[one-shot HSE06 on r²SCAN+rVV10 orbitals and geometries] unsupported 6-cation-layer (111) slab cleaved from ferroelectric o-HfO2 (Pca21), polar axis c, with 1 × (OH⁻ added on the positive face and H⁺ added on the negative face), doped with 2 N for O and 1 O vacancy per 45 Å² cell, dopants in the outermost cation layer at the polarization's negative face (remark: the same calculation in r2SCAN+rVV10 missed its lab check; includes a lasting rearrangement of the host; the doped film is only metastable with the dopants in the middle): segregation energy relative to the middle of the film (negative if favorable) = -0.765 eV per N
[r²SCAN+rVV10] free-standing (001) slab of monoclinic (P21/c) Hf0.5Zr0.5O2 with 6 cation layers, Hf and Zr in alternate planes, 2×1 cell, bare, doped with 1 N for O and 1 F for O per 53 Å² cell, dopants in the second cation layer at the face with the lower vacuum level before doping (remark: this method missed its lab check): segregation energy relative to the middle of the film (negative if favorable) = -0.009 eV per N